Calculated properties

Within r2SCAN-D4/SMD//B3LYP-D4, the aqueous cleavage of the Si-O bond of Si(OH)3-OB(OH)2 (a cluster model of borosilicate glass) by HO2⁻ (keeping its O-O bond) (1 M etchant, 3 more waters treated explicitly, associative channel) (remark: this method missed its lab check) is found to have a G(reactant complex) − G(separated reactants) at 25 °C of -27.9 kJ/mol, a free energy of the Si–O bond-forming transition state TS1 relative to the isolated reactants at 25 °C of 7.3 kJ/mol, a G(adduct intermediate) − G(separated reactants) at 25 °C of -7.4 kJ/mol, a Gibbs energy of the Si–O cleavage/H-transfer transition state TS2 at 25 °C relative to the reactants at infinite separation of 29.1 kJ/mol and a free energy of the product complex with respect to the isolated reactants at 25 °C of -7.5 kJ/mol.